Computed values

formula, space group, case, measured, theory, remark, result
La4Pt, P2/m, -, -, r2SCAN meta-GGA, -, Debye temperature (elastic) 126.1 K
SrNiCuZn, R3m, -, -, HSE06 hybrid DFT, -, density of states N(E) averaged over approximately E_F ± 0.2 eV 0.366 states/eV per atom; Fermi-surface average of v_F 6.348 10⁵ m/s
KLiAg3NBr2, "R3m, no. 160", -, -, DFT (PBEsol), doubtful: the cell and its end members may not have kept one structure, "energy of mixing ΔE_mix (reference states: KLi4NBr2 and KAg4NBr2, both in space group R-3m) 1.663 meV per atom"
LaRu, "Pm-3m, no. 221", -, -, HSE06 hybrid DFT, without LO-TO splitting, maximum zone-center phonon frequency (no LO-TO splitting) 118 cm^-1
CrPt5, "P-62m, no. 189", -, -, r2SCAN meta-GGA, not the ground state, density of states N(E) averaged over approximately E_F ± 0.2 eV 1.204 states/eV per atom; DOS spin polarization near E_F 48.20 %; largest atomic spin magnetic moment 3.220 μB
ZrO2, C2/m, on the lattice of SnO2, "unstrained ZrO2 (monoclinic, P21/c): band gap = 5.83 eV (direct)", HSE06 hybrid DFT, -, computed electronic band gap 5.7 eV
B2CSe, "I-42d, no. 122", -, -, r2SCAN meta-GGA, -, "lowest optical phonon frequency at Γ (imaginary shown as negative) 248.5 cm^-1; κ_l,avg (300 K) 66.14 W/m-K; κ_ph(300 K) perpendicular to the c axis 62.36 W/m-K; c-axis lattice thermal conductivity at room temperature 73.69 W/m-K; average lattice thermal conductivity of the isotopically pure crystal at room temperature 76.24 W/m-K"
HfZnNiAl, "P6_3mc, no. 186", -, -, r2SCAN meta-GGA, -, V/N 15 Å³ per atom
In2AlN3, "P-3m1, no. 164", +2.4% biaxial strain in the (0001) plane, -, DFT (PBEsol), without LO-TO splitting, maximum zone-center phonon frequency (no LO-TO splitting) 573 cm^-1
V2Mn3Al, "Cmmm, no. 65", -, -, r2SCAN meta-GGA, doubtful, formation enthalpy -0.3 eV atom⁻¹
SnSi2, I-4m2, on the lattice of GeSi2, -, DFT-LDA, -, computed electronic band gap 0.0 eV
LiSn2I5, "C2, no. 5", -, -, HSE06 hybrid DFT, -, computed smallest valence-to-conduction band gap at the same k-point 2.001 eV; hole conductivity effective mass (directional harmonic mean) 0.379 m_e
RbKLi2Se2, "P4mm, no. 99", -, -, PBEsol+D3(BJ), -, elastic stiffness constant C13 20.11 GPa; elastic stiffness constant C33 48.19 GPa; elastic stiffness constant C44 9.32 GPa; Poisson's ratio ν_H in the Hill approximation 0.278; longitudinal wave velocity of the polycrystalline aggregate 3.777 km/s; transverse acoustic velocity v_T in polycrystalline form 2.095 km/s
As2Se3, P-3m1, at 2 GPa, "As2Se3 (phase not stated) at ambient pressure: smallest direct gap = 2.2 eV (single crystal, optical absorption and photoconduction)", HSE06+D3, -, computed smallest valence-to-conduction band gap at the same k-point 0.794 eV
Ta2CrIr, P4/mmm, -3.6% biaxial strain in the (001) plane, -, HSE06 hybrid DFT, -, lowest optical phonon frequency at Γ (imaginary shown as negative) 112.0 cm^-1
Ba2HfZrSi2O10, "P-1, no. 2", -, -, DFT (PBEsol), -, effective mass of electrons 1.02 m_e
HfZr2SiO8, "I-42m, no. 121", at 20 GPa, -, r2SCAN meta-GGA, -, lattice parameter along the a axis 4.849 Å; lattice parameter c 10.12 Å; theoretical density 7.216 g cm⁻³; nearest-neighbor distance averaged over all atoms 1.853 Å; minimum first-shell coordination distance d_min of Zr 1.992 Å; longest Zr–neighbour distance in the first coordination sphere 1.992 Å
Cu2PtNi, "Pmmm, no. 47", -, -, DFT-LDA, -, Fermi-surface average of v_F 2.582 10⁵ m/s
AlB4N5, "I-4m2, no. 119", -, -, SG4, without LO-TO splitting, maximum zone-center phonon frequency (no LO-TO splitting) 1193 cm^-1
ZnCuAg4, C2/m, -, -, HSE06 hybrid DFT, -, computed electronic band gap 0.0 eV
ZrRh2Au, "P4/mmm, no. 123", -, -, HSE06 hybrid DFT, -, elastic stiffness constant C13 164.1 GPa; elastic stiffness constant C33 319.7 GPa; elastic stiffness constant C44 122.8 GPa; Poisson's ratio ν_H in the Hill approximation 0.301; longitudinal wave velocity of the polycrystalline aggregate 5.148 km/s; transverse acoustic velocity v_T in polycrystalline form 2.744 km/s
Ba3Mg2As4, C2/m, at 3 GPa, -, DFT (PBEsol), without LO-TO splitting, maximum zone-center phonon frequency (no LO-TO splitting) 285 cm^-1
ZrPtSe2Te2, "P3m1, no. 156", +1.5% uniaxial strain along [11-20], -, DFT-LDA, -, density of states N(E) averaged over approximately E_F ± 0.2 eV 0.237 states/eV per atom
ScSi2NbO8, "I-4, no. 82", -, -, PET-OMat-S+D3(BJ) (machine-learned potential), without LO-TO splitting, maximum zone-center phonon frequency (no LO-TO splitting) 874 cm^-1
MgCuAl, "Imma, no. 74", at 20 GPa, -, EAM (force field), -, V/N 14 Å³ per atom
Hg2Zn4S5Se, R3m, -, -, PET-MAD-S 1.6 (machine-learned potential), -, V/N 22 Å³ per atom
MgZrAuAg, "F-43m, no. 216", -, -, HSE06 hybrid DFT, -, V/N 19 Å³ per atom
K2ClBr, P4/mmm, -, -, r2SCAN meta-GGA, -, V/N 34 Å³ per atom
Ga5P2Sb3, "I-4m2, no. 119", -, -, PET-MAD-S 1.6 (machine-learned potential), -, "lowest optical phonon frequency at Γ (imaginary shown as negative) 52.21 cm^-1; κ_l,avg (300 K) 18.86 W/m-K; κ_ph(300 K) perpendicular to the c axis 21.69 W/m-K; average lattice thermal conductivity of the isotopically pure crystal at room temperature 19.27 W/m-K"
AgIn2AsS2, "I-4m2, no. 119", at 4 GPa, -, PBEsol+D3, without LO-TO splitting, maximum zone-center phonon frequency (no LO-TO splitting) 325 cm^-1
ZrVMo, "P3m1, no. 156", -, -, r2SCAN meta-GGA, without LO-TO splitting, maximum zone-center phonon frequency (no LO-TO splitting) 231 cm^-1
ZnGa2SeS3, "Cm, no. 8", -, -, r2SCAN+D3(BJ)-ATM, -, computed smallest valence-to-conduction band gap at the same k-point 2.115 eV